Relaxed structures from a DFT study of atomic H adsorbed on Si-terminated IrSi(011) (axes b < a < c) precovered with 7.6 Si per nm²

They can include metastable forms and reference structures, such as a clean host or a free molecule. Learned potentials proposed many of the starting structures, and made any amorphous part.

A slab (HIr48Si60), relaxed in rev-vdW-DF2 with the first 48 atoms held:
109
Lattice="13.176 0 0 -5.5698 11.9409 0 0 0 22.5" pbc="T T F"
Si 6.923 2.416 6
Si -0.296 2.818 6
Si 2.237 5.401 6
Si 8.194 5.803 6
Si -2.449 8.386 6
Si 3.507 8.788 6
Si 6.04 11.371 6
Si -1.179 11.774 6
Ir 0.398 0.6 6.788
Ir 4.62 2.107 6.788
Ir 8.888 3.585 6.788
Ir -0.066 5.092 6.788
Ir 4.201 6.571 6.788
Ir 8.423 8.078 6.788
Ir -0.485 9.556 6.788
Ir 3.737 11.063 6.788
Ir 6.696 0.194 7.05
Ir 10.963 1.672 7.05
Ir 2.009 3.179 7.05
Ir 6.277 4.657 7.05
Ir -2.677 6.164 7.05
Ir 1.59 7.643 7.05
Ir 5.812 9.15 7.05
Ir -3.096 10.628 7.05
Si 2.703 0.961 7.837
Si 8.66 1.364 7.837
Si 11.193 3.947 7.837
Si 3.973 4.349 7.837
Si 6.506 6.932 7.837
Si -0.713 7.334 7.837
Si 1.82 9.917 7.837
Si 7.777 10.319 7.837
Si 12.434 0.724 8.916
Si 5.215 1.126 8.916
Si 7.747 3.709 8.916
Si 0.528 4.111 8.916
Si 3.061 6.694 8.916
Si 9.018 7.096 8.916
Si -1.625 9.68 8.916
Si 4.331 10.082 8.916
Ir 10.131 0.415 9.704
Ir 1.222 1.894 9.704
Ir 5.444 3.401 9.704
Ir 9.712 4.879 9.704
Ir 0.758 6.386 9.704
Ir 5.025 7.864 9.704
Ir -3.929 9.371 9.704
Ir 0.339 10.849 9.704
Ir 7.538 1.524 9.947
Ir 3.313 0.01 10.022
Ir -1.37 2.991 10.019
Ir 2.847 4.501 9.969
Ir 7.111 5.972 10.028
Ir -1.835 7.484 9.967
Ir 2.419 8.954 10.031
Ir 6.652 10.469 9.957
Si 9.531 2.646 10.693
Si -1.167 5.284 10.749
Si 4.827 5.633 10.724
Si 7.321 8.267 10.738
Si 2.645 11.251 10.729
Si -4.545 11.609 10.712
Si 3.518 2.296 10.763
Si 0.141 8.617 10.757
Si 0.092 2.031 11.821
Si 6.023 2.506 11.829
Si 8.571 5.007 11.8
Si 1.348 5.512 11.848
Si 3.854 7.99 11.815
Si -3.329 8.436 11.806
Si -0.785 10.985 11.836
Si 5.16 11.442 11.83
Ir 6.775 0.272 12.505
Ir 2.062 3.244 12.617
Ir -2.622 6.242 12.621
Ir 5.854 9.192 12.561
Ir -3.087 10.673 12.724
Ir 11.009 1.713 12.842
Ir 8.337 2.738 12.765
Ir 3.627 5.729 12.824
Ir 7.458 11.668 12.841
Ir 4.115 1.252 12.926
Ir -0.585 4.253 12.91
Ir 6.294 4.703 12.866
Ir 7.895 7.203 12.893
Ir 1.595 7.71 12.936
Ir -1.032 8.761 12.88
Ir 3.204 10.197 12.898
Si 1.803 0.993 13.575
Si 10.271 3.966 13.558
Si 5.579 6.984 13.582
Si 9.122 0.489 13.705
Si -0.304 6.491 13.733
Si 0.881 10.051 13.699
Si 4.427 3.477 13.756
Si 8.256 9.407 13.796
Si 9.104 6.013 14.649
Si 5.52 0.211 14.66
Si 0.71 3.187 14.68
Si 4.514 9.132 14.653
Si -2.449 9.564 14.725
Si 12.242 1.029 14.791
Si 7.558 3.973 14.768
Si 2.857 6.967 14.829
Si 7.495 1.505 14.959
Si 2.779 4.449 15.045
Si 6.548 10.443 14.987
Si -2.075 7.227 15.068
H -2.058 10.365 15.931

A slab (HIr48Si60), relaxed in rev-vdW-DF2 with the first 48 atoms held:
109
Lattice="13.176 0 0 -5.5698 11.9409 0 0 0 22.5" pbc="T T F"
Si 6.923 2.416 6
Si -0.296 2.818 6
Si 2.237 5.401 6
Si 8.194 5.803 6
Si -2.449 8.386 6
Si 3.507 8.788 6
Si 6.04 11.371 6
Si -1.179 11.774 6
Ir 0.398 0.6 6.788
Ir 4.62 2.107 6.788
Ir 8.888 3.585 6.788
Ir -0.066 5.092 6.788
Ir 4.201 6.571 6.788
Ir 8.423 8.078 6.788
Ir -0.485 9.556 6.788
Ir 3.737 11.063 6.788
Ir 6.696 0.194 7.05
Ir 10.963 1.672 7.05
Ir 2.009 3.179 7.05
Ir 6.277 4.657 7.05
Ir -2.677 6.164 7.05
Ir 1.59 7.643 7.05
Ir 5.812 9.15 7.05
Ir -3.096 10.628 7.05
Si 2.703 0.961 7.837
Si 8.66 1.364 7.837
Si 11.193 3.947 7.837
Si 3.973 4.349 7.837
Si 6.506 6.932 7.837
Si -0.713 7.334 7.837
Si 1.82 9.917 7.837
Si 7.777 10.319 7.837
Si 12.434 0.724 8.916
Si 5.215 1.126 8.916
Si 7.747 3.709 8.916
Si 0.528 4.111 8.916
Si 3.061 6.694 8.916
Si 9.018 7.096 8.916
Si -1.625 9.68 8.916
Si 4.331 10.082 8.916
Ir 10.131 0.415 9.704
Ir 1.222 1.894 9.704
Ir 5.444 3.401 9.704
Ir 9.712 4.879 9.704
Ir 0.758 6.386 9.704
Ir 5.025 7.864 9.704
Ir -3.929 9.371 9.704
Ir 0.339 10.849 9.704
Ir 2.836 4.489 9.928
Ir 7.539 1.525 9.954
Ir -1.379 2.984 10.032
Ir 7.093 5.963 10.032
Ir -1.837 7.488 9.956
Ir 2.428 8.961 10.04
Ir 6.651 10.469 9.966
Ir -2.263 11.935 10.026
Si 3.528 2.3 10.712
Si 9.516 2.648 10.732
Si -1.155 5.285 10.733
Si 7.326 8.256 10.733
Si 0.149 8.608 10.727
Si 2.638 11.263 10.706
Si -4.543 11.595 10.726
Si 4.789 5.622 10.791
Si 0.061 2.006 11.807
Si 6.034 2.499 11.825
Si 8.551 4.994 11.811
Si 1.391 5.496 11.841
Si 3.886 7.982 11.804
Si -3.338 8.461 11.83
Si -0.82 10.941 11.802
Si 5.155 11.46 11.827
Ir 6.749 0.237 12.527
Ir 2.083 3.223 12.533
Ir -2.618 6.205 12.551
Ir 5.87 9.194 12.583
Ir 4.096 1.193 12.834
Ir 8.312 2.747 12.829
Ir -1.059 8.703 12.824
Ir 3.215 10.207 12.837
Ir 7.428 11.693 12.826
Ir 10.972 1.722 12.887
Ir -0.575 4.218 12.88
Ir 6.279 4.688 12.916
Ir 7.914 7.199 12.9
Ir 1.623 7.717 12.898
Ir -3.089 10.659 12.879
Ir 3.642 5.753 13.005
Si 1.791 0.998 13.574
Si 10.278 4.002 13.592
Si 5.624 6.991 13.571
Si 0.885 9.981 13.583
Si 9.088 0.481 13.718
Si 8.206 9.437 13.726
Si 4.458 3.372 13.772
Si -0.232 6.443 13.754
Si 5.407 0.155 14.628
Si 0.695 3.094 14.628
Si 4.578 9.315 14.634
Si 9.23 6.122 14.656
Si 3.081 7.35 14.732
Si 12.22 1.016 14.811
Si -1.866 9.954 14.826
Si 7.523 3.973 14.851
Si 2.731 4.329 14.891
Si 7.431 1.448 14.984
Si -1.921 7.419 14.978
Si 6.648 10.477 15.11
H 2.715 7.109 16.166

A slab (HIr48Si60), relaxed in rev-vdW-DF2 with the first 48 atoms held:
109
Lattice="13.176 0 0 -5.5698 11.9409 0 0 0 22.5" pbc="T T F"
Si 6.923 2.416 6
Si -0.296 2.818 6
Si 2.237 5.401 6
Si 8.194 5.803 6
Si -2.449 8.386 6
Si 3.507 8.788 6
Si 6.04 11.371 6
Si -1.179 11.774 6
Ir 0.398 0.6 6.788
Ir 4.62 2.107 6.788
Ir 8.888 3.585 6.788
Ir -0.066 5.092 6.788
Ir 4.201 6.571 6.788
Ir 8.423 8.078 6.788
Ir -0.485 9.556 6.788
Ir 3.737 11.063 6.788
Ir 6.696 0.194 7.05
Ir 10.963 1.672 7.05
Ir 2.009 3.179 7.05
Ir 6.277 4.657 7.05
Ir -2.677 6.164 7.05
Ir 1.59 7.643 7.05
Ir 5.812 9.15 7.05
Ir -3.096 10.628 7.05
Si 2.703 0.961 7.837
Si 8.66 1.364 7.837
Si 11.193 3.947 7.837
Si 3.973 4.349 7.837
Si 6.506 6.932 7.837
Si -0.713 7.334 7.837
Si 1.82 9.917 7.837
Si 7.777 10.319 7.837
Si 12.434 0.724 8.916
Si 5.215 1.126 8.916
Si 7.747 3.709 8.916
Si 0.528 4.111 8.916
Si 3.061 6.694 8.916
Si 9.018 7.096 8.916
Si -1.625 9.68 8.916
Si 4.331 10.082 8.916
Ir 10.131 0.415 9.704
Ir 1.222 1.894 9.704
Ir 5.444 3.401 9.704
Ir 9.712 4.879 9.704
Ir 0.758 6.386 9.704
Ir 5.025 7.864 9.704
Ir -3.929 9.371 9.704
Ir 0.339 10.849 9.704
Ir 7.525 1.509 9.984
Ir -1.383 2.983 10.032
Ir 2.848 4.502 9.951
Ir 7.113 5.965 10.027
Ir -1.837 7.491 9.957
Ir 2.427 8.958 10.018
Ir 6.652 10.477 9.951
Ir -2.258 11.936 10.024
Si 3.519 2.3 10.706
Si 9.514 2.64 10.731
Si -1.174 5.284 10.724
Si 4.835 5.62 10.718
Si 7.331 8.264 10.719
Si 0.142 8.628 10.725
Si 2.613 11.26 10.733
Si -4.54 11.597 10.722
Si 0.035 1.986 11.809
Si 6.017 2.457 11.841
Si 8.548 4.97 11.815
Si 1.321 5.436 11.817
Si 3.866 7.949 11.794
Si -3.342 8.449 11.827
Si -0.794 10.953 11.843
Si 5.136 11.448 11.827
Ir 2.028 3.207 12.528
Ir -2.631 6.206 12.545
Ir 5.865 9.17 12.513
Ir 6.715 0.192 12.71
Ir 4.051 1.234 12.842
Ir 8.294 2.712 12.818
Ir 3.616 5.704 12.801
Ir 1.591 7.653 12.779
Ir -1.043 8.712 12.829
Ir 3.222 10.153 12.809
Ir -3.111 10.656 12.828
Ir 7.408 11.678 12.809
Ir 10.953 1.698 12.895
Ir -0.617 4.198 12.868
Ir 6.275 4.678 12.881
Ir 7.893 7.173 12.867
Si 1.752 0.989 13.59
Si 10.25 3.983 13.617
Si 5.574 6.963 13.588
Si 9.072 0.434 13.735
Si 4.387 3.448 13.72
Si -0.293 6.444 13.707
Si 8.203 9.406 13.712
Si 1.002 9.843 13.757
Si 0.695 3.127 14.627
Si 9.23 6.128 14.64
Si 4.512 9.086 14.607
Si 5.248 0.282 14.681
Si 12.181 0.97 14.825
Si 7.528 3.963 14.803
Si 2.772 6.976 14.775
Si -1.859 9.978 14.75
Si 7.422 1.403 15.043
Si 2.711 4.431 14.951
Si -1.917 7.448 15.026
Si 6.535 10.382 14.962
H 1.045 9.841 15.263

A slab (HIr48Si60), relaxed in rev-vdW-DF2 with the first 48 atoms held:
109
Lattice="13.176 0 0 -5.5698 11.9409 0 0 0 22.5" pbc="T T F"
Si 6.923 2.416 6
Si -0.296 2.818 6
Si 2.237 5.401 6
Si 8.194 5.803 6
Si -2.449 8.386 6
Si 3.507 8.788 6
Si 6.04 11.371 6
Si -1.179 11.774 6
Ir 0.398 0.6 6.788
Ir 4.62 2.107 6.788
Ir 8.888 3.585 6.788
Ir -0.066 5.092 6.788
Ir 4.201 6.571 6.788
Ir 8.423 8.078 6.788
Ir -0.485 9.556 6.788
Ir 3.737 11.063 6.788
Ir 6.696 0.194 7.05
Ir 10.963 1.672 7.05
Ir 2.009 3.179 7.05
Ir 6.277 4.657 7.05
Ir -2.677 6.164 7.05
Ir 1.59 7.643 7.05
Ir 5.812 9.15 7.05
Ir -3.096 10.628 7.05
Si 2.703 0.961 7.837
Si 8.66 1.364 7.837
Si 11.193 3.947 7.837
Si 3.973 4.349 7.837
Si 6.506 6.932 7.837
Si -0.713 7.334 7.837
Si 1.82 9.917 7.837
Si 7.777 10.319 7.837
Si 12.434 0.724 8.916
Si 5.215 1.126 8.916
Si 7.747 3.709 8.916
Si 0.528 4.111 8.916
Si 3.061 6.694 8.916
Si 9.018 7.096 8.916
Si -1.625 9.68 8.916
Si 4.331 10.082 8.916
Ir 10.131 0.415 9.704
Ir 1.222 1.894 9.704
Ir 5.444 3.401 9.704
Ir 9.712 4.879 9.704
Ir 0.758 6.386 9.704
Ir 5.025 7.864 9.704
Ir -3.929 9.371 9.704
Ir 0.339 10.849 9.704
Ir 3.311 0.004 10.02
Ir 7.536 1.522 9.955
Ir -1.372 2.983 10.024
Ir 2.839 4.496 9.987
Ir 7.109 5.97 10.032
Ir -1.839 7.488 9.956
Ir 2.428 8.952 10.027
Ir 6.653 10.476 9.961
Si 3.495 2.305 10.737
Si 9.523 2.644 10.719
Si -1.17 5.286 10.713
Si 4.832 5.627 10.726
Si 7.314 8.271 10.73
Si 0.152 8.606 10.714
Si 2.643 11.251 10.725
Si -4.543 11.615 10.727
Si 0.099 2.007 11.847
Si 6.023 2.496 11.828
Si 8.534 4.982 11.81
Si 1.333 5.446 11.842
Si 3.869 7.964 11.815
Si -3.362 8.427 11.82
Si -0.814 10.943 11.794
Si 5.153 11.438 11.829
Ir 6.751 0.221 12.529
Ir -2.654 6.201 12.551
Ir 5.862 9.199 12.565
Ir 2.033 3.187 12.727
Ir 4.111 1.209 12.817
Ir 10.956 1.707 12.824
Ir 8.296 2.724 12.802
Ir 3.614 5.698 12.807
Ir -1.066 8.689 12.793
Ir -3.085 10.647 12.781
Ir 7.452 11.701 12.832
Ir -0.628 4.23 12.851
Ir 6.276 4.69 12.892
Ir 7.878 7.195 12.878
Ir 1.599 7.668 12.88
Ir 3.212 10.168 12.875
Si 10.245 3.977 13.586
Si 5.565 6.968 13.613
Si 0.89 9.95 13.583
Si 9.094 0.462 13.713
Si 4.393 3.431 13.735
Si -0.292 6.444 13.724
Si 8.204 9.441 13.71
Si 1.888 0.892 13.761
Si 5.398 0.149 14.618
Si 9.185 6.131 14.642
Si 12.205 1.033 14.75
Si 0.568 3.279 14.694
Si 4.541 9.124 14.652
Si 7.515 3.961 14.816
Si 2.863 6.948 14.793
Si -1.891 9.963 14.766
Si 7.433 1.436 14.975
Si -1.961 7.423 14.969
Si 6.58 10.44 15.035
Si 2.748 4.396 15.059
H 1.928 0.886 15.266
